First-principles data

According to r²SCAN on r²SCAN+rVV10 geometries, a surface O atom (bonded to H and Si, and to Hf of the adsorbate; 0.3 Å below the adsorbate-free surface's top heavy atom) beside intact adsorbed HfBr4 on dried amorphous SiO2, with strained, exposed Si and 1.4 free OH per nm² (coverage 0.69 per nm²) (remark: one small patch, and a learned potential made the glass; the surface is metastable, as it has a lower form; at best metastable, as a reacted form is lower) has a ground-state QTAIM charge of O of -1.47 e and an atoms-in-molecules (AIM) charge on O with the core vacancy present and its charge counted of -1.07 e.